DFT results

| Crystal | Space group | Case | Functional | Remark | Result |
|---|---|---|---|---|---|
| Ag2MgSe4Si | I-42m | [001] axis strained uniaxially by -3% | PET-MAD-S 1.6 (machine-learned potential) | - | E_strained − E_unstrained 2.418 meV per atom; uniaxial stress σ (positive in tension) -0.963 GPa |
| BiNO2F6 | Cmmm | at 6 GPa | r2SCAN+D3(BJ) | without LO-TO splitting | highest phonon wavenumber at q = 0 (without LO–TO splitting) 2459 cm⁻¹ |
| CaMg2Pt3 | P4/mmm | - | PBEsol | without LO-TO splitting | highest phonon wavenumber at q = 0 (without LO–TO splitting) 323 cm⁻¹ |
| AlHPRb | P6_3mc | -1.5% equibiaxial strain in (0001) | HSE06 | - | strain along the (0001) plane normal 1.003 % |
| CuAl | P2/m | - | HSEsol | - | average DOS within approximately ±0.4 eV of the Fermi level 0.200 states/eV per atom |
| Cu2GePY | I4mm | - | PBEsol | - | computed bandgap 0.0 eV |
| GaMgNi2 | P4/mmm | same cell size and shape as MgPt2Ga | PET-OMat-S (machine-learned potential) | without LO-TO splitting | highest phonon wavenumber at q = 0 (without LO–TO splitting) 257 cm⁻¹ |
| AlPd2Y | P4/mmm | - | HSE06 | - | volume 18 Å^3/atom |
| In3AlPNSb2 | Pm | - | MACE-MPA-0 (machine-learned potential) | - | isotropic shear modulus μ (Hill approximation) 20.14 GPa; Hill-averaged Young's modulus 54.09 GPa; frequency of the highest optical mode at Γ in the computed cell 598.5 cm⁻¹; polycrystalline Poisson's ratio ν (Hill average) 0.343; polycrystalline longitudinal sound velocity 3.953 km/s; polycrystalline transverse sound velocity 1.932 km/s |
| AlAsGaIn2P3 | Cm | - | PBEsol | - | volume 23 Å^3/atom |
| BiCl6InK2 | R3 | sheared by +3.38% between the [11-20] and [0001] axes | PBEsol | without LO-TO splitting | highest phonon wavenumber at q = 0 (without LO–TO splitting) 238 cm⁻¹ |
| CuLaSi | P6_3/mmc | [11-20] axis strained uniaxially by -4.5% | TM | - | average DOS within approximately ±0.2 eV of the Fermi level 0.777 states/eV per atom |